DFT results

ωB97X-D3(BJ) run on gaseous SnMe3(NiPr2)⁻, doublet, anion of: (diisopropylamido)trimethyltin (remark: the ion is at best metastable) finished: net Hirshfeld charge on the Sn atom = 0.29 e, minimum Hirshfeld partial charge on any one CH3 ligand = -0.32 e, most positive methyl ligand charge (Hirshfeld) = -0.25 e, summed Hirshfeld atomic charges of the diisopropylamido ligand = -0.48 e, unpaired spin population on tin from Hirshfeld analysis = 0.45, lowest spin population on any one methyl ligand from Hirshfeld analysis = 0.01